Bi1 Nb2 O8 Sb1 (space group Cm, monoclinic) by HSE → highest zone-centre vibration of the computed cell 911.4 cm⁻¹